First-principles data

Within MS0, ordered FeAsSb<sub>0.5</sub>P<sub>0.5</sub> in C2/m, No. 12 is found to have a formation enthalpy of -0.25 eV/atom.

A slab cut parallel to the (100) plane of CaNiPN (ca. 7 Å thick, in the ordered crystal's own setting, outermost Ca sites occupied by Ba) was studied in DFT (PBEsol), where its average distance from each atom to its closest neighbor equals 1.961 Å, its thickness between the outermost atoms equals 5.945 Å and its substituent–host nearest-neighbor distance in the film equals 2.518 Å.

delafossite copper(I) gallium oxide in R-3m, No. 166 was studied in DFT (PBEsol), where its lattice parameter along the a axis equals 2.969 Å, its lattice parameter c equals 17.13 Å, its mass density equals 6.295 g cm⁻³, its average distance from each atom to its closest neighbor equals 1.880 Å and its mean bond length at the O site for 4-fold coordination equals 1.954 Å. When CuGaO2 (R-3m) is measured, a = 2.98 Å (delafossite) and the density is 6.034 g/cm³ (X-ray).

Within r2SCAN meta-GGA, Ge substituting for As (site 1 of 2) in In8N3As5 in I-4m2 (1 in 10) is found to have an energy of substitution of 1.22 eV.

Within SevenNet-0 (machine-learned potential), the neutral v<sub>S</sub> defect (site 3 of 3) in Ba<sub>2</sub>HgS<sub>3</sub> in Pnma, No. 62 (48 atoms per supercell, pure elements as reference) is found to have a formation energy E<sub>f</sub> of 1.42 eV.

The (001) face of inverse trirutile WV<sub>2</sub>O<sub>6</sub> (12.9 Å slab) was studied in DFT (PBEsol), where its workfunction equals 3.76 eV.

Ta<sub>5</sub>NbW<sub>6</sub> in Immm, No. 71 was studied in PET-MAD-S 1.6 (machine-learned potential), where its wavenumber of the lowest-lying optical phonon at the Brillouin zone centre (negative if imaginary) equals 94.57 cm^-1.

Within HISS, the (110) face of Rb<sub>3</sub>BAs<sub>2</sub> in C2/c, No. 15 (19.5 Å slab) is found to have an electron affinity χ of 1.25 eV.

A slab cut parallel to the (110) plane of Fe<sub>5</sub>O<sub>8</sub> (~10 Å thick, outermost O replaced by S) was studied in HSE06 hybrid DFT, where its max. atomic spin moment m<sub>s</sub> equals 4.051 Bohr magnetons.

Within r²SCAN+D3(BJ), the neutral N<sub>i</sub> defect in La<sub>5</sub>Ru<sub>2</sub>Zn in Fmmm, No. 69 (supercell of 32 atoms) is found to have a density of states N(E) averaged over approximately E<sub>F</sub> ± 0.4 eV of 0.807 states/eV per atom.

The neutral v<sub>Cl</sub> defect (next to 1 Cd and 2 Mg) in a sheet of MgCd<sub>2</sub>Cl<sub>6</sub> (27 atoms per supercell, pure elements as reference) was studied in MS1 (remark: doubtful: it includes the strain energy of another functional's geometry), where its formation energy E<sub>f</sub> equals 3.52 eV.

Within DFT-LDA, the Sb<sub>As</sub> defect in chalcopyrite cadmium germanium diarsenide (1 out of 16) (remark: doubtful: it includes the strain energy of another functional's geometry) is found to have an energy of substitution of 0.36 eV.

Within vdW-DF, the Co<sub>Fe</sub> defect in WFe<sub>4</sub>Zn in F-43m, No. 216 (1 out of 16) is found to have a density of states N(E) averaged over approximately E<sub>F</sub> ± 0.4 eV of 0.912 states/eV per atom, a spin polarisation near the Fermi level of -10.22 %, a total magnetization of the cell of 24.77 Bohr magnetons and a max. atomic spin moment m<sub>s</sub> of 1.829 Bohr magnetons.

Within r²SCAN+rVV10, the Fe<sub>V</sub> defect (8-fold site) in V<sub>3</sub>Ru<sub>5</sub> in Pbam, No. 55 (1 out of 12) is found to have a density of states N(E) averaged over approximately E<sub>F</sub> ± 0.4 eV of 0.556 states/eV per atom, a spin polarisation near the Fermi level of 4.67 %, a total magnetization of the cell of 3.721 Bohr magnetons and a max. atomic spin moment m<sub>s</sub> of 3.042 Bohr magnetons.

The Br<sub>O</sub> defect in Sc<sub>9</sub>In<sub>3</sub>O<sub>2</sub> in P-3m1, No. 164 (1 out of 4) was studied in r2SCAN meta-GGA, where its energy of substitution equals 6.05 eV.

Within DFT (PBEsol), the (11-20) face of AlSnS<sub>2</sub> in R-3m, No. 166 (8.6 Å slab) is found to have an E<sub>surf</sub> of 0.53 J/m^2.

Within BLYP, a neutral Al-on-In antisite (site 2 of 4) in In2Al2N3As in Pm (32-atom cell, from the pure elements) (remark: doubtful: it includes the strain energy of another functional's geometry) is found to have a formation energy E<sub>f</sub> of -3.08 eV.

Within DFT (PBEsol), the (110) face of LaPt<sub>3</sub>Al<sub>2</sub> in Cmcm, No. 63 (19.0 Å slab) is found to have a density of states N(E) averaged over approximately E<sub>F</sub> ± 0.2 eV of 0.488 states/eV per atom.

A neutral Cu vacancy (next to 4 As, 2 Cu and 8 Pd) in Pd4Cu3As in I4/mmm (32-atom cell) was studied in r²SCAN+SOC, where its density of states N(E) averaged over approximately E<sub>F</sub> ± 0.4 eV equals 0.392 states/eV per atom.

MgNiSn<sub>2</sub> in Cmmm, No. 65 was studied in DFT (PBEsol), where its formation enthalpy equals -0.19 eV/atom.

The Li<sub>Zr</sub> defect in 1T-zirconium(IV) telluride (1 out of 9) was studied in r²SCAN+rVV10, where its lattice parameter along the a axis equals 3.991 Å, its lattice parameter c equals 6.624 Å, its average distance from the dopant site to its 6 nearest neighbors equals 2.945 Å and its relative change in mean atomic volume equals -1.129 %.

Within DFT (PBEsol), LaNi<sub>2</sub>Zn<sub>5</sub> in Immm, No. 71 (remark: without LO-TO splitting) is found to have a top zone-centre optical mode of 257 cm^-1.

A two-dimensional (2D) nanosheet of Hf<sub>2</sub>ZrS<sub>4</sub>Se<sub>2</sub> in C2, No. 5 (3 layers thick) was studied in HSE06+D3, where its electron affinity χ equals 5.02 eV.

The (11-20) face of RhCo<sub>3</sub>Ni<sub>2</sub> in P3m1, No. 156 (3.8 Å slab) was studied in HSE06 hybrid DFT, where its workfunction equals 4.47 eV.

The (11-20) surface of LuSF in R-3m (5.8 Å film) was studied in r2SCAN meta-GGA, where its electron affinity χ equals 2.63 eV.

Co<sub>4</sub>GaSe<sub>8</sub> in F-43m, No. 216 was studied in DFT (PBEsol) (remark: without LO-TO splitting), where its top zone-centre optical mode equals 292 cm^-1.

Mg<sub>3</sub>PtAl<sub>3</sub>Ge<sub>2</sub> in P-62m, No. 189 was studied in r²SCAN+SOC, where its volume per atom equals 17.5 A^3/atom.

Pb4Se3Te in Fmmm was studied in HSE06 hybrid DFT, where its lattice parameter along the a axis equals 8.843 Å, its b lattice parameter equals 12.52 Å, its lattice parameter c equals 17.73 Å, its mass density equals 8.079 g cm⁻³, its average distance from each atom to its closest neighbor equals 3.095 Å and its mean bond length at the Se site for 6-fold coordination equals 3.112 Å.

Within DFT-LDA, ordered CuGa<sub>0.5</sub>Al<sub>1.5</sub> in P-4m2, No. 115 is found to have a density of states N(E) averaged over approximately E<sub>F</sub> ± 0.4 eV of 0.288 states/eV per atom.

SrIn<sub>2</sub>SnO<sub>6</sub> in R-3, No. 148 was studied in MACE-MPA-0 (machine-learned potential), where its formation enthalpy equals -2.04 eV/atom.

Within DFT-LDA, the neutral v<sub>Cu</sub> defect in Ca<sub>2</sub>MgCu<sub>2</sub> in P-3m1, No. 164 (30 atoms per supercell, pure elements as reference) (remark: doubtful: it includes the strain energy of another functional's geometry) is found to have a formation energy E<sub>f</sub> of 0.06 eV.

Within GAM, Bi substituting for Te (site 4 of 4) in Zn2SeTe in P3m1 (1 in 12) (remark: doubtful: the moment doesn't fit the electron count, so bands are partly filled on this k-mesh) is found to have a total magnetization of the cell of 0.556 Bohr magnetons and a max. atomic spin moment m<sub>s</sub> of 0.125 Bohr magnetons.